rev-vdW-DF2 run on α-cristobalite SiO2(101) with 4.9 single silanols per nm², band of the rock of CH3 bonded to N (mixed with the antisymmetric deformation of CH3 bonded to N; the highest in wavenumber of 3 such; 3 modes per cell) at the reacting site after the step Zn-O-H* + Hf(NMe2)4 → Zn-O-Hf(NMe2)3* + HNMe2 (earlier: ZnMe2 binds at O-H and loses Me as CH4, then H2O replaces the grafted group's Me with OH, releasing CH4), 1.6 nm² cell (remark: not checked against measurements; the product may have lower forms) finished: infrared band strength per cell for out-of-plane polarisation = 22 km/mol